tetragonal Zr2Ge (I4/mcm, no. 140) by r2SCAN+rVV10, quasi-harmonic to first order -> mean linear thermal expansion at 300 K by r2SCAN 7.3 10⁻⁶/K, mean linear thermal expansion from 300 to 1000 K by r2SCAN 7.7 10⁻⁶/K, mean Grüneisen parameter at 300 K by r2SCAN 1.42, thermal pressure coefficient at 300 K by r2SCAN 2.81 MPa/K
rock-salt BiY (Fm-3m, no. 225) by r2SCAN+rVV10, quasi-harmonic to first order -> mean linear thermal expansion at 300 K by r2SCAN 10.6 10⁻⁶/K, mean linear thermal expansion from 300 to 1000 K by r2SCAN 10.7 10⁻⁶/K, mean Grüneisen parameter at 300 K by r2SCAN 1.45, thermal pressure coefficient at 300 K by r2SCAN 1.89 MPa/K
Zr5Sn3 (P63/mcm) by r2SCAN+rVV10, quasi-harmonic to first order -> mean linear thermal expansion at 300 K by r2SCAN 8.0 10⁻⁶/K, mean linear thermal expansion from 300 to 1000 K by r2SCAN 8.3 10⁻⁶/K, mean Grüneisen parameter at 300 K by r2SCAN 1.51, thermal pressure coefficient at 300 K by r2SCAN 2.68 MPa/K
orthorhombic PtZrSi (Pnma, no. 62) by r2SCAN, quasi-harmonic to first order -> mean linear thermal expansion at 300 K by r2SCAN 8.1 10⁻⁶/K, mean linear thermal expansion from 300 to 1000 K by r2SCAN 8.7 10⁻⁶/K, mean Grüneisen parameter at 300 K by r2SCAN 2.04, thermal pressure coefficient at 300 K by r2SCAN 4.70 MPa/K
LuTiTaO6 (Pna21) by r2SCAN, quasi-harmonic to first order -> mean linear thermal expansion at 300 K by r2SCAN 6.9 10⁻⁶/K, mean linear thermal expansion from 300 to 1000 K by r2SCAN 8.2 10⁻⁶/K, mean Grüneisen parameter at 300 K by r2SCAN 1.48, thermal pressure coefficient at 300 K by r2SCAN 4.06 MPa/K
tetragonal Hf2GeSb3 (P-4m2, no. 115) by r2SCAN, quasi-harmonic to first order -> mean linear thermal expansion at 300 K by r2SCAN 11.3 10⁻⁶/K, mean linear thermal expansion from 300 to 1000 K by r2SCAN 11.6 10⁻⁶/K, mean Grüneisen parameter at 300 K by r2SCAN 1.83, thermal pressure coefficient at 300 K by r2SCAN 3.31 MPa/K
orthorhombic Pd2Mn (Pnma, no. 62) by r2SCAN, quasi-harmonic to first order -> mean linear thermal expansion at 300 K by r2SCAN 12.9 10⁻⁶/K, mean linear thermal expansion from 300 to 1000 K by r2SCAN 13.3 10⁻⁶/K, mean Grüneisen parameter at 300 K by r2SCAN 2.17, thermal pressure coefficient at 300 K by r2SCAN 5.80 MPa/K
spinel MgLu2S4 by r2SCAN+rVV10, quasi-harmonic to first order -> mean linear thermal expansion at 300 K by r2SCAN 6.6 10⁻⁶/K, mean linear thermal expansion from 300 to 1000 K by r2SCAN 7.2 10⁻⁶/K, mean Grüneisen parameter at 300 K by r2SCAN 0.87, thermal pressure coefficient at 300 K by r2SCAN 1.41 MPa/K
colquiriite AlCaLiF6 by r2SCAN, quasi-harmonic to first order -> mean linear thermal expansion at 300 K by r2SCAN 12.5 10⁻⁶/K, mean linear thermal expansion from 300 to 1000 K by r2SCAN 14.8 10⁻⁶/K, mean Grüneisen parameter at 300 K by r2SCAN 0.94, thermal pressure coefficient at 300 K by r2SCAN 2.68 MPa/K [measured: linear thermal expansion coefficient 22 10⁻⁶/K (trigonal, single crystal, along a)]
Mg3MoO6 (R3) by r2SCAN, quasi-harmonic to first order -> mean linear thermal expansion at 300 K by r2SCAN 9.6 10⁻⁶/K, mean linear thermal expansion from 300 to 1000 K by r2SCAN 11.4 10⁻⁶/K, mean Grüneisen parameter at 300 K by r2SCAN 1.42, thermal pressure coefficient at 300 K by r2SCAN 4.12 MPa/K
monoclinic BiYCaSe4 (P2/m, no. 10) by r2SCAN, quasi-harmonic to first order -> mean linear thermal expansion at 300 K by r2SCAN 12.1 10⁻⁶/K, mean linear thermal expansion from 300 to 1000 K by r2SCAN 12.5 10⁻⁶/K, mean Grüneisen parameter at 300 K by r2SCAN 1.10, thermal pressure coefficient at 300 K by r2SCAN 1.51 MPa/K
trigonal Sn2Hf4CN (P-3m1, no. 164) by r2SCAN, quasi-harmonic to first order -> mean linear thermal expansion at 300 K by r2SCAN 8.4 10⁻⁶/K, mean linear thermal expansion from 300 to 1000 K by r2SCAN 9.1 10⁻⁶/K, mean Grüneisen parameter at 300 K by r2SCAN 1.76, thermal pressure coefficient at 300 K by r2SCAN 3.81 MPa/K
Ga3AlN4 (Pm) by r2SCAN, quasi-harmonic to first order -> mean linear thermal expansion at 300 K by r2SCAN 3.6 10⁻⁶/K, mean linear thermal expansion from 300 to 1000 K by r2SCAN 5.3 10⁻⁶/K, mean Grüneisen parameter at 300 K by r2SCAN 0.85, thermal pressure coefficient at 300 K by r2SCAN 2.14 MPa/K
tetragonal ZnAg2SiTe4 (I-4, no. 82) by r2SCAN, quasi-harmonic to first order -> mean linear thermal expansion at 300 K by r2SCAN 9.2 10⁻⁶/K, mean linear thermal expansion from 300 to 1000 K by r2SCAN 9.6 10⁻⁶/K, mean Grüneisen parameter at 300 K by r2SCAN 0.97, thermal pressure coefficient at 300 K by r2SCAN 1.28 MPa/K, thermal expansion along a at 300 K by r2SCAN 14.6 10⁻⁶/K, thermal expansion along b at 300 K by r2SCAN 14.6 10⁻⁶/K
orthorhombic LaBO3 (Pnma, no. 62) by r2SCAN+rVV10, quasi-harmonic to first order -> mean linear thermal expansion at 300 K by r2SCAN 11.1 10⁻⁶/K, mean Grüneisen parameter at 300 K by r2SCAN 1.61, thermal pressure coefficient at 300 K by r2SCAN 3.63 MPa/K, thermal expansion along a at 300 K by r2SCAN 20.3 10⁻⁶/K, thermal expansion along b at 300 K by r2SCAN 7.3 10⁻⁶/K, thermal expansion along c at 300 K by r2SCAN 5.7 10⁻⁶/K
cubic Zr2Nd2O7 (Fd-3m, no. 227) by r2SCAN, quasi-harmonic to first order -> mean linear thermal expansion at 300 K by r2SCAN 11.2 10⁻⁶/K, mean linear thermal expansion from 300 to 1000 K by r2SCAN 12.3 10⁻⁶/K, mean Grüneisen parameter at 300 K by r2SCAN 2.43, thermal pressure coefficient at 300 K by r2SCAN 5.76 MPa/K [measured: linear thermal expansion coefficient 9.6 10⁻⁶/K]
tetragonal Hf3GeO8 (I-42m, no. 121) by r2SCAN, quasi-harmonic to first order -> mean linear thermal expansion at 300 K by r2SCAN 8.3 10⁻⁶/K, mean linear thermal expansion from 300 to 1000 K by r2SCAN 9.5 10⁻⁶/K, mean Grüneisen parameter at 300 K by r2SCAN 1.96, thermal pressure coefficient at 300 K by r2SCAN 5.53 MPa/K
monoclinic ScCu2O4 (C2/c, no. 15) by r2SCAN, quasi-harmonic to first order -> mean linear thermal expansion at 300 K by r2SCAN 8.0 10⁻⁶/K, mean linear thermal expansion from 300 to 1000 K by r2SCAN 9.5 10⁻⁶/K, mean Grüneisen parameter at 300 K by r2SCAN 1.36, thermal pressure coefficient at 300 K by r2SCAN 4.31 MPa/K
rhombohedral Nb2TiC2 (R-3m, no. 166) by r2SCAN, quasi-harmonic to first order -> mean linear thermal expansion at 300 K by r2SCAN 5.1 10⁻⁶/K, mean linear thermal expansion from 300 to 1000 K by r2SCAN 6.2 10⁻⁶/K, mean Grüneisen parameter at 300 K by r2SCAN 1.41, thermal pressure coefficient at 300 K by r2SCAN 3.51 MPa/K
Cu2CdGeTe4 (I-42m) by r2SCAN+rVV10, quasi-harmonic to first order -> mean linear thermal expansion at 300 K by r2SCAN 9.2 10⁻⁶/K, mean linear thermal expansion from 300 to 1000 K by r2SCAN 9.6 10⁻⁶/K, mean Grüneisen parameter at 300 K by r2SCAN 1.04, thermal pressure coefficient at 300 K by r2SCAN 1.47 MPa/K
Sr2ScSbO6 (P21/c) by r2SCAN, quasi-harmonic to first order -> mean linear thermal expansion at 300 K by r2SCAN 8.6 10⁻⁶/K, mean linear thermal expansion from 300 to 1000 K by r2SCAN 9.9 10⁻⁶/K, mean Grüneisen parameter at 300 K by r2SCAN 1.59, thermal pressure coefficient at 300 K by r2SCAN 4.00 MPa/K
LaPt4B (P6/mmm) by r2SCAN, quasi-harmonic to first order -> mean linear thermal expansion at 300 K by r2SCAN 9.7 10⁻⁶/K, mean linear thermal expansion from 300 to 1000 K by r2SCAN 10.2 10⁻⁶/K, mean Grüneisen parameter at 300 K by r2SCAN 2.37, thermal pressure coefficient at 300 K by r2SCAN 5.46 MPa/K
A-site-ordered perovskite Ti4Cu3CaO12 by r2SCAN, quasi-harmonic to first order -> mean linear thermal expansion at 300 K by r2SCAN 10.5 10⁻⁶/K, mean linear thermal expansion from 300 to 1000 K by r2SCAN 12.1 10⁻⁶/K, mean Grüneisen parameter at 300 K by r2SCAN 2.20, thermal pressure coefficient at 300 K by r2SCAN 6.99 MPa/K
Bi6WO12 (R-3) by r2SCAN+rVV10, quasi-harmonic to first order -> mean linear thermal expansion at 300 K by r2SCAN 8.5 10⁻⁶/K, mean linear thermal expansion from 300 to 1000 K by r2SCAN 8.8 10⁻⁶/K, mean Grüneisen parameter at 300 K by r2SCAN 0.89, thermal pressure coefficient at 300 K by r2SCAN 2.03 MPa/K, thermal expansion along a at 300 K by r2SCAN 6.2 10⁻⁶/K, thermal expansion along b at 300 K by r2SCAN 6.2 10⁻⁶/K